Calculated properties

* sinoite (Si2N2O), Cu_Si, net spin 3 μB at charge 0 and 2 μB at charge -1: DD-r²SCAN (remark: such values missed their lab check) luminescence band width at 0 K for capture of an electron by the defect with charge 0 0.62 eV, FWHM at 0 K of the luminescence from hole capture by a centre of charge -1 0.55 eV
* cubic Y2O3, Hf_Y-H_i complex, charge -1, C1 symmetry, local vibrational mode: the highest of 3: RPBE at r²SCAN's lattice ω_harm 1145 cm^-1
* short-circuited metal-insulator-metal stack (metal: Mo(110), insulator: wurtzite Al0.67Sc0.33N(0001)), 8 cation planes thick, ordered alloy with zigzag chains of the rarer cation, bcc Mo strained to fit the film, abrupt single-domain model, with 1/3 N removed and 1/3 O added for each outermost cation at its top interface, polarized away from the top interface, planes counted from the interface that the polarization points away from: r²SCAN+rVV10 (remark: not checked against measurements) DOS at the Fermi level in cation layer 7 0.011 per eV per cation, DOS at the Fermi level in cation layer 8 0.057 per eV per cation
* GaN, Fe_Ga-N_i complex, net spin 3 μB at charge +1 and 4 μB at charge 0, in a metastable form at charge +1: HISS (remark: may be a broken-symmetry spin state; such values missed their lab check) FWHM at 0 K of the luminescence from hole capture by a centre of charge 0 0.47 eV
* cyclohexa-1,3-diene on Ru(0001) bearing 2.9 preadsorbed CH2CHCH2 per square nanometre, 1.02 nm² cell, chd: 1,3-cyclohexadiene: rev-vdW-DF2 nearest surface Ru distance from adsorbate C 2.15 Å, longest C-C bond length in the adsorbate 1.53 Å
* amorphous indium zinc oxide with an atomic In:Zn ratio of 2:1, 24 Zn atoms, defect-free, quenched sample 8: LAK on r²SCAN geometries (remark: such values missed their lab check; a learned potential made the glass) all-site mean magnitude of C_Q (eQV_zz/h) for ⁶⁷Zn 20.4 MHz, mean zinc-67 quadrupolar coupling magnitude C_Q for the 19 atoms with 4 oxygen nearest neighbours 20.9 MHz, mean zinc-67 quadrupolar coupling magnitude C_Q for the 5 atoms with 5 oxygen nearest neighbours 18.3 MHz
* dissociation of adsorbed AlH(CH3)2 into adsorbed Al(CH3)2 and H on CH3-precovered Al/Rh-terminated RhAl(110) (7.9 CH3/nm²), 1.01 nm² cell: rev-vdW-DF2 (remark: this method puts whole depositions too far uphill) reaction energy relative to isolated adsorbed species, without coadsorbate interactions -0.32 eV
* cubic diamond (C), B_C-B_C complex, charge 0, D3d symmetry, atom: the other of the defect's two B, with 3 C and 1 B as neighbours: DFT (r2SCAN) maximum eigenvalue of the atom's 3×3 on-site Hessian block (all other atoms frozen) 44.1 eV/Å², on-site IFC (intermediate axis, other atoms fixed) 43.0 eV/Å², on-site force constant along the softest direction (all other atoms fixed) 16.9 eV/Å²
* bixbyite In2O3 (Ia-3), Zr on In's site next to interstitial O, charge 0, spin 1/2, on the In site with 6 O at a mean 2.19 Å, about C1 symmetry, nucleus: In with 6 O at 2.12 to 2.27 Å, 2.59 Å from the atom with the most spin: DD-PBE0 on HSE06 geometries (remark: this charge is never the stable one) site spin magnetisation (Voronoi-cell integration) 0.002 electrons
* an O vacancy with added H near the interface of monoclinic HfO2(001) on amorphous SiO2, 2.0 Å into the amorphous SiO2 from interface 1: TASK (remark: one site in one model; shallow levels aren't counted; the passivant doesn't stay bonded at the defect; includes a wider rearrangement of the stack) favoured charge state with the Fermi level at the valence band edge of monoclinic HfO2 3 e, most stable charge state with the Fermi level at the conduction-band minimum of monoclinic HfO2 -1 e
* Si vacancy near the interface of nitrided SiO2 on Si0.75Ge0.25(110) strained to Si, 8.5 Å into the Si0.75Ge0.25 from interface 1, at a site bonded to 3 Ge + 1 Si: hybrid DFT (HSE06) (remark: one site in one model; one charge is only metastable; this method missed its lab check) Et − Ev (+2/+1), Si0.75Ge0.25 -0.24 eV, CTL (+2/+1) depth below the Si0.75Ge0.25 CBM 1.13 eV, (+2/+1) charge transition level above the VBM of amorphous SiO2 3.53 eV, conduction band minimum of amorphous SiO2 minus the (+2/+1) charge transition level 3.95 eV, Et − Ev (+1/0), Si0.75Ge0.25 -0.13 eV, CTL (+1/0) depth below the Si0.75Ge0.25 CBM 1.02 eV
* α-AlF3(01-12) at its sixfold site, ligand transfer F* + Sn(acac)2 → acac* + SnF(acac), which hands acac to a top Al atom (originally bonded to 6 F), 1.92 nm² cell: ωB97M-V//r²SCAN+rVV10 (remark: not checked against measurements) pre-reaction adsorption energy, negative for a bound state -1.62 eV, reaction energy from the separated reactants to the adsorbed products, before desorption -3.79 eV, energy change of reaction at infinite separation of reactants and products, using the lowest-energy form of the surface found -1.48 eV
* subsurface H interstitial at the Al-terminated NiAl(100) surface, the most weakly bound atom of an adsorbed layer of 10.6 H atoms/nm² (7 per cell), with the others left on the surface, most stable site up to 2.15 Å deep: rev-vdW-DF2 maximum displacement d_max of any host atom in response to all H in the supercell 0.37 Å, H-induced host strain energy (supercell total for all H atoms) 0.62 eV
* hydroxyl-covered monoclinic ZrO2(-111) with a bridging OH density of 4.5 × 10¹⁴ cm⁻², N atom (bonded to 2 C and Hf; one of 2 alike) of intact adsorbed Hf(NEtMe)4, coverage 0.75 per nm²: r²SCAN on r²SCAN+rVV10 geometries (remark: at best metastable, as a reacted form is lower; a bond of the surface opens) ground-state Bader charge of N -1.28 e, Bader charge of N with the core hole (hole charge included) -1.20 e, number of electrons gained by the adsorbate on core-hole formation from Bader analysis, which overestimates the charge transfer 0.19, spread of initial-state N 1s binding-energy shifts over like sites (maximum minus minimum) 0.07 eV
* free-standing α-Ga2O3(10-10) slab (corundum, R-3c) with 13 cation layers, indexed on a 5.0 × 5.0 × 13.4 Å cell, bare: r²SCAN+rVV10 (remark: not checked against measurements) cation-plane spacing d(1–2), numbered from the outermost plane, mean of top and bottom 1.034 Å, cation-plane spacing d(2–3), numbered from the outermost plane, mean of top and bottom 1.665 Å, cation-plane spacing d(3–4), numbered from the outermost plane, mean of top and bottom 1.353 Å, cation-plane spacing d(4–5), numbered from the outermost plane, mean of top and bottom 1.479 Å, cation-plane spacing d(5–6), numbered from the outermost plane, mean of top and bottom 1.418 Å, cation-plane spacing d(6–7), numbered from the outermost plane, mean of top and bottom 1.446 Å
* rutile SnO2 (P42/mnm), Tc on Sn's site, charge 0, spin 3/2, about D2h symmetry, nucleus: O with 3 Sn at 2.06 to 2.07 Å, 3.81 Å from the atom with the most spin, mean of 4 alike: hybrid DFT (HSE06) p-orbital spin population in the atom's PAW sphere 0.004 electrons